Calculated properties

Hg₃Al (I4/mmm, No. 139) was studied in revTPSS (remark: doubtful: it includes the strain energy of another functional's geometry), where its energy of formation equals 0.11 eV per atom. Ta₂NbSe₂Te₄ (Cm, No. 8) was studied in r2SCAN+rVV10 (remark: doubtful: it includes the strain energy of another functional's geometry), where its energy of formation equals -0.60 eV per atom.